Calculated properties

crystal & system & functional & remark & solute segregation energy from its most stable site in bulk Ru to the most favourable segregation site (negative for exothermic segregation) [eV] \\
\hline
copper at a Σ7 (0001) twist boundary in hexagonal close-packed ruthenium & solute coverage 0.75 atoms/nm² & RPBE & the same calculation in r2SCAN missed its lab check & -0.55 \\